Computed values

We ran r2SCAN on YbHgSn [P63mc] and found that its K_0 is 54 GPa.

When Y5Ni2Pt [I4/mcm] is calculated with r2SCAN, the yttrium 4d occupation number per atom is 2.1, the DOS-weighted average of E − E_F over occupied Y 4d states is -1.85 eV, the nickel 3d occupation number per atom is 8.9, the DOS-weighted average of E − E_F over occupied Ni 3d states is -2.00 eV, the platinum 5d occupation number per atom is 9.0 and the DOS-weighted average of E − E_F over occupied Pt 5d states is -3.65 eV.

We ran r2SCAN on Ba3Sr [P2/m] and found that its Ba 5d contribution to N(E_F) in states per eV per Ba atom is 0.76 and its Sr 4d contribution to N(E_F) in states per eV per Sr atom is 0.59.

When Cs2GeTeS2 [C2/m, no. 12] is calculated with r²SCAN+rVV10, the effective mass of electrons is 2.30 m_e.

When FrZnBP2O8 [P-1, no. 2] is calculated with r2SCAN, the theoretical VBM–CBM gap is 5.59 eV.

When Ba3Zn2Ga3 [C2/m, no. 12] is calculated with r2SCAN, the resistivity × MFP, worst axis is 54.5 ×10⁻¹⁶ Ω m².

We ran r2SCAN on NiPtP [P21/m, no. 11] and found that its nickel 3d occupation number per atom is 8.8, its DOS-weighted average of E − E_F over occupied Ni 3d states is -2.47 eV, its platinum 5d occupation number per atom is 8.8, its DOS-weighted average of E − E_F over occupied Pt 5d states is -3.98 eV, its phosphorus 3p occupation number per atom is 3.6 and its DOS-weighted average of E − E_F over occupied P 3p states is -5.85 eV.

We ran r2SCAN on Fe2Pt [Pnma, no. 62] and found that its electronic density of states at the Fermi level N(E_F) is 0.54 per eV per atom.